Compound	Symmetry	System	Method	Remark	Result
rock-salt manganese telluride	-	-	r2SCAN+rVV10	-	√⟨u²⟩ per Cartesian component for Mn at 0 K 0.055 Å; √⟨u²⟩ per Cartesian component for Te at 0 K 0.040 Å
CaRuO4	P-1	-	DFT (r2SCAN)	-	E_above_hull 14 meV atom⁻¹; cohesive energy 5.10 eV per atom; theoretical density 4.45 g/cm³
Ba2YCu5S6	C2/m	-	r2SCAN with spin–orbit coupling	The undoped crystal's own electrons and holes change the coefficient by 10 μV/K or more up to 10¹⁸ per cm³ at 900 K, and the second set's often at heavier doping and lower temperature too. Those values hang on the gap, and on giving electrons and holes the same relaxation time. r2SCAN usually makes a gap too narrow. HSE06 gives these bands a gap of 1.83 eV	largest principal value of the undoped σ/τ tensor at 600 K 0.00035 ×10¹⁸ per Ω m s; largest principal value of the undoped σ/τ tensor at 900 K 0.021 ×10¹⁸ per Ω m s; σ/τ (no doping, second principal direction, T = 600 K) 0.00012 ×10¹⁸ per Ω m s; σ/τ (no doping, second principal direction, T = 900 K) 0.0076 ×10¹⁸ per Ω m s; electrical conductivity divided by relaxation time (undoped, third-best conducting axis, 600 K) 4.4e-05 ×10¹⁸ per Ω m s; electrical conductivity divided by relaxation time (undoped, third-best conducting axis, 900 K) 0.0024 ×10¹⁸ per Ω m s
CuC2NH2Br	P-1	-	r2SCAN with spin–orbit coupling	The undoped crystal's own electrons and holes change the coefficient by 10 μV/K or more up to 10¹⁹ per cm³ at 900 K, and the second set's often at heavier doping and lower temperature too. Those values hang on the gap, and on giving electrons and holes the same relaxation time. r2SCAN usually makes a gap too narrow. HSE06 gives these bands a gap of 2.04 eV	undoped Seebeck coefficient at 600 K in the density-of-states scattering model -392 μV K⁻¹; undoped Seebeck coefficient at 900 K in the density-of-states scattering model -281 μV K⁻¹
β-gallium(II) sulfide	-	free holes	PBEsol on HSE06 bands	-	drift mobility μd at T = 300 K 62 cm²/(V s); weighted mobility (T = 300 K) 75 cm²/(V s); D(300 K) 1.6 cm²/s; transport relaxation time τ at 300 K 20 fs; acoustic-mode share of the electrical resistance to the nearest 5 per cent 5; transport effective mass at 300 K 0.56 mₑ
Cu2NiMn3O8	R-3m	at 300 K	r2SCAN+U	-	50% thermal conductivity accumulation frequency 70 cm⁻¹; 90% thermal conductivity accumulation frequency 204 cm⁻¹
Mg2Zn3SeS4	I-4m2	-	DFT (r2SCAN)	-	dimensionless Fröhlich coupling strength for electrons 0.667; conduction-band polaron binding energy 29 meV; electron polaron mass 0.25 mₑ; average ħω_LO 43 meV
1T-titanium disulfide	P-3m1	-	r2SCAN+rVV10	may be too low, without LO-TO splitting	upper limit of the phonon spectrum 404 cm⁻¹
ordered Ba0.5Sr0.5O	R-3m	conduction-band electrons	HSE06 with spin–orbit coupling	-	thermopower at 600 K for a doping level of 1e+18 cm⁻³ -606 μV K⁻¹; thermopower at 600 K for a doping level of 1e+19 cm⁻³ -409 μV K⁻¹; thermopower at 600 K for a doping level of 1e+20 cm⁻³ -218 μV K⁻¹; thermopower at 600 K for a doping level of 1e+21 cm⁻³ -71 μV K⁻¹
BaGa2Te4	P4/nbm	-	r2SCAN+rVV10	-	square root of the c-axis mean-square displacement (MSD) of Ba at 298 K 0.152 Å; root mean square atomic displacement (Ba, ⊥ c, 298 K) 0.121 Å; square root of the c-axis mean-square displacement (MSD) of Ga at 298 K 0.101 Å; root mean square atomic displacement (Ga, ⊥ c, 298 K) 0.128 Å; square root of the c-axis mean-square displacement (MSD) of Te at 298 K 0.115 Å; root mean square atomic displacement (Te, ⊥ c, 298 K) 0.123 Å
Rb2KCrF6	I4/m	-	r2SCAN+U	-	dNN(Cr–F) 1.90 Å; dNN(K–F) 2.46 Å; dNN(Rb–F) 2.78 Å
NdZnPO	R-3m	conduction-band electrons	hybrid DFT (HSE06)	-	thermopower at 900 K for a doping level of 1e+18 cm⁻³ -727 μV K⁻¹; thermopower at 900 K for a doping level of 1e+19 cm⁻³ -528 μV K⁻¹; thermopower at 900 K for a doping level of 1e+20 cm⁻³ -331 μV K⁻¹; thermopower at 900 K for a doping level of 1e+21 cm⁻³ -141 μV K⁻¹